First-principles data

| Crystal | Space group | System | Functional | Remark | Result |
|---|---|---|---|---|---|
| cadmium silicon arsenide | Ama2, orthorhombic | - | GGA-PBEsol | - | density of states N(E) averaged over approximately E_F ± 0.4 eV 0.185 states/eV per atom |
| Pd4HgO8 | R-3m, rhombohedral | - | r²SCAN | - | crystallographic density D_x 6.614 g/cm^3; mean nearest-neighbour (NN) spacing 2.067 angstrom; a-axis lattice constant 6.158 angstrom; lattice constant c 17.30 angstrom; mean distance d_avg of the 6 nearest atoms from the Hg site 2.509 angstrom |
| TiMn2Fe5 | I4/mmm, tetragonal | -3% biaxial strain parallel to (001) | GGA-PBEsol | doubtful: it relaxed to a cell whose proportions differ from the given one's by over 8% | volume per atom 10.6 A^3/atom |
| cubic Laves phase ScCo2 | - | with the lattice vectors of UCo2 | HSE | - | net spin moment 0.66 μB per atom |